monolayer SnGeSSe in the SnS structure (Ge, Se above, Sn, S below), polarization flipped uniformly across the cell, lattice held fixed, s = path length covering all atoms by r2SCAN+rVV10 (remark: not checked against measurements) → polar cation displacement in the armchair direction at s = 1.4 Å -0.30 Å, polar cation displacement in the armchair direction at s = 1.57 Å -0.41 Å, polar cation displacement in the armchair direction at s = 1.74 Å -0.51 Å